DFT results

[TASK] interstitial O near the interface of amorphous HfO2 on amorphous SiO2, 5.3 Å into the amorphous HfO2 from interface 1, bonded to 2 O at charge +2, bonded to 3 Hf at charge -2 (remark: one site in one model; the glass itself may hold the carrier; the defect moves or rebonds away from this site; not converged with the cell's size; the same calculation in HSE06 missed its lab check): thermodynamic transition level ε(+2/0) relative to the valence band maximum of amorphous HfO2 = 0.29 eV
[HSE] O vacancy with added H near the amorphous HfO2/amorphous Al2O3 interface, depth in a-Al2O3 = 0.9 Å, relative to interface 1 (remark: one site in one model; a metastable level; the passivant doesn't stay bonded at the defect; a nearby site is lower; a lower state of another sort isn't counted; includes a wider rearrangement of the stack; its depth differs with its charge; this method missed its lab check): thermodynamic transition level ε(+3/+2) relative to the valence band maximum of amorphous HfO2 = 4.02 eV